formula & symmetry & system & method & remark & result \\
\hline
hexagonal vanadium(III) nitride (VN) & #187 & Mn dissolved, rich limits set by the pure elements or spontaneous vacancies, ignoring other compounds & optB86b-vdW on r2SCAN geometries & the same calculation in r2SCAN missed its lab check; this route is in doubt & equilibrium activation energy Q for diffusion via N vacancies in the V-rich limit, measured from its lowest-energy site 6.28 eV; Q (V_N mechanism, equilibrium, N-rich, from the most stable site) 14.49 eV \\
one H2O molecule on free-standing monolayer h-BN with a 13-atom hole (the three rings about one B) whose 9 rim atoms each carry one H & - & in its physisorption well & r2SCAN+rVV10 & - & longest of the molecule's O-H bond lengths 0.967 Å; maximum atomic displacement in the sheet 0.18 Å; M_tot (spin) 0.00 μ_B \\
uncovered (0001) face of cobalt & - & C atom (bonded to 3 H and Ga; one of 2 alike) of intact adsorbed GaMe3, coverage 1.19 per nm² & r2SCAN ΔSCF on r2SCAN+rVV10 geometries & its lab check passed, but had no case like this; at best metastable, as a reacted form is lower & C 1s binding energy (referenced to the Fermi level, calibrated to one measured line) 282.85 eV \\
beta-Ga2O3 & C2/m & Zn on Ga's site next to Zr on Ga's site, charge +1, spin 1/2, on the Ga site with 4 O at a mean 1.84 Å and the Ga site with 6 O at a mean 2.00 Å, about C1 symmetry, nucleus: Ga with 4 O at 1.83 to 1.88 Å, 3.25 Å from the atom with the most spin & r2SCAN on HSE06 geometries & the isotropic part lacks core polarization; in a test radical the isotropic part was over 25% off the all-electron value & isotropic hyperfine parameter a(⁶⁹Ga) -34.9 MHz; dipolar hyperfine coupling T(⁶⁹Ga) (A∥ = A_iso + 2T) 0.71 MHz \\